DFT results

## orthorhombic titanium silicide TiSi2 (space group Fddd), Ge dissolved, rich limits from the elemental reference phases or the onset of spontaneous vacancy formation, neglecting secondary compound phases
RPBE on r2SCAN geometries results
remark: the same calculation in r2SCAN missed its lab check
equilibrium activation energy for diffusion by the Si vacancy mechanism, relative to its most stable site (Ti-rich limit): 2.00 eV
Q (V_Si mechanism, equilibrium, Si-rich, from the most stable site): 2.77 eV

## NiSi (space group Pnma), dissolved Pd, rich limits set by the pure elements or spontaneous vacancies, ignoring other compounds
optB86b-vdW on r2SCAN geometries results
remark: the same calculation in r2SCAN missed its lab check; may not be converged with the cell's size; this route is in doubt
equilibrium activation energy for diffusion by the Si vacancy mechanism, relative to its most stable site (Ni-rich limit): 2.05 eV
Q (V_Si mechanism, equilibrium, Si-rich, from the most stable site): 4.91 eV

## hexagonal tantalum silicide TaSi2 (space group P6_222), Zn dissolved, rich limits from the elemental reference phases or the onset of spontaneous vacancy formation, neglecting secondary compound phases
DFT (r2SCAN) results
remark: this method missed its lab check
equilibrium activation energy for diffusion by the Si vacancy mechanism, relative to its most stable site (Ta-rich limit): 2.18 eV
Q (V_Si mechanism, equilibrium, Si-rich, from the most stable site): 2.87 eV

## MoSi2 (space group I4/mmm), dissolved Ge, rich limits set by the pure elements or spontaneous vacancies, ignoring other compounds
DFT (r2SCAN) results
remark: this method missed its lab check; may not be converged with the cell's size; this route is in doubt
equilibrium activation energy for diffusion by the Si vacancy mechanism, relative to its most stable site (Mo-rich limit): 2.20 eV
Q (V_Si mechanism, equilibrium, Si-rich, from the most stable site): 2.91 eV

## cubic cobalt silicide CoSi2 (space group Fm-3m), Pt dissolved, rich limits from the elemental reference phases or the onset of spontaneous vacancy formation, neglecting secondary compound phases
RPBE on r2SCAN geometries results
remark: the same calculation in r2SCAN missed its lab check; this route is in doubt
equilibrium activation energy for diffusion by the Si vacancy mechanism, relative to its most stable site (Co-rich limit): 3.05 eV
Q (V_Si mechanism, equilibrium, Si-rich, from the most stable site): 5.08 eV

## tetragonal tungsten silicide WSi2 (space group I4/mmm), Sn dissolved, rich limits from the elemental reference phases or the onset of spontaneous vacancy formation, neglecting secondary compound phases
DFT (r2SCAN) results
remark: this method missed its lab check; may not be converged with the cell's size; this route is in doubt
equilibrium activation energy for diffusion by the Si vacancy mechanism, relative to its most stable site (W-rich limit): 1.92 eV
Q (V_Si mechanism, equilibrium, Si-rich, from the most stable site): 2.39 eV